DFT results

Compound; Space group; Case; Functional; Remark; Result
Cu2KS3; P2_1/c; (100) surface; r2SCAN; -; VBM depth below vacuum 3.1 eV
Al9Sb8N; P1; -; HSE06; -; calculated bandgap 0.9 eV
Sb14Te13S8; R-3; -; r2SCAN+rVV10; -; "shear modulus of elasticity 16 GPa; tensile modulus 39 GPa"
dimanganese arsenide; P4/nmm; -; r2SCAN; -; "shear modulus of elasticity 32 GPa; tensile modulus 83 GPa"
beryllium diphosphide; P2_1/c; -; r2SCAN; -; V/N 16 Å³ per atom
La3CuGeSe7; P63; (10-10) surface; r2SCAN+rVV10; -; VBM depth below vacuum 5.4 eV
PbTl2S2; P-3m1; -; r2SCAN+rVV10; -; K0 29 GPa
Ga2MgGeN4; I-42m; -; r2SCAN; -; "theoretical density 5.27 g/cm³; energy relative to the most stable decomposition products 24 meV atom⁻¹; cohesive energy 4.47 eV per atom"
Ir2LiO6; P321; -; r2SCAN; the magnetic order is undecided; total magnetic moment per atom 0.0 μB/atom
GaAg3Mg2; P2/m; -; BEEF-vdW; -; formation energy -0.1 eV per atom
Zn3In2Se6; R3; (02-21) surface; r2SCAN+rVV10; may be polar; specific surface energy 0.6 J/m²
ZrAuIn; F-43m; -; HSE06; -; "calculated min. direct gap 0.89 eV; calculated energy gap including spin-orbit interaction 0.59 eV"
Ti2HfN4; Cmcm; temperature: 1600; PET-MAD, by classical dynamics; -; average coefficient of linear thermal expansion between 300 K and 1600 K from MD simulations using a universal machine-learning potential 10.6 ppm/°C
Ag7TlB24O40; P1; -; r2SCANh; -; formation energy -2.2 eV per atom
LiCaSb; Pnma; (210) surface; r2SCAN+rVV10; -; VBM depth below vacuum 4.3 eV
CrHf24Ge15; Imm2; -; r2SCAN; -; "largest site-resolved magnetic moment 2.78 μ_B; magnetisation μ0M 0.04 T; magnitude of the spin polarisation P at the Fermi energy 2 %; energy gain of the FM state over the most stable alternative spin configuration 7 meV per magnetic atom"
Y2Rh2Zn; Immm; (101) surface; r2SCAN; -; WF 3.1 eV
BaHf(BO3)2; R-3c; (0001) surface; r2SCAN+rVV10; -; VBM depth below vacuum 4.4 eV
Bi2Ge2S5; P-3m1; -; r2SCAN+rVV10; -; K0 42 GPa
Mn3FeGe2; Amm2; -; r2SCAN; -; "theoretical density 7.30 g/cm³; energy relative to the most stable decomposition products 81 meV atom⁻¹; cohesive energy 3.77 eV per atom; total density of states (TDOS) at EF 0.43 per eV per atom"
AuSO2AsF6; P2_1/c; -; HSE06; -; calculated bandgap 2.8 eV
ZrY5N6; C2/m; -; the RPA on formation and cohesion (on r2SCAN's orbitals); -; RPA cohesive energy 6.58 eV per atom
Sr2Sc2B4O11; P-1; -; r2SCAN; -; high-frequency dielectric constant ε∞ (r2SCAN) 3.17
FeCoB2; Pmc21; -; r2SCAN; -; "theoretical density 7.27 g/cm³; energy relative to the most stable decomposition products 41 meV atom⁻¹; total density of states (TDOS) at EF 0.32 per eV per atom"
D03 AlCu3; -; (111) surface; r2SCAN; -; WF 4.5 eV
Ba3V2O8; R-3m; (10-11) surface; r2SCAN; -; specific surface energy 0.7 J/m²
K16Na16SiO48Te15; P3; -; HSE06; -; calculated energy gap including spin-orbit interaction 4.70 eV
Fe2Y3Ge7; Cmmm; -; r2SCAN; -; "theoretical density 6.62 g/cm³; energy relative to the most stable decomposition products 60 meV atom⁻¹; cohesive energy 4.55 eV per atom; total density of states (TDOS) at EF 0.49 per eV per atom"
Ir7Co; Fm-3m; -; r2SCAN; -; "shear modulus of elasticity 215 GPa; tensile modulus 534 GPa"
AuCu3-type lanthanum tristannide; -; (110) surface; r2SCAN; -; WF 3.9 eV
ZrBi2O5; Pnma; -; HSE06; -; "calculated min. direct gap 2.41 eV; calculated energy gap including spin-orbit interaction 2.01 eV"
InAc2Te; Fm-3m; (321) surface; r2SCAN; -; specific surface energy 0.5 J/m²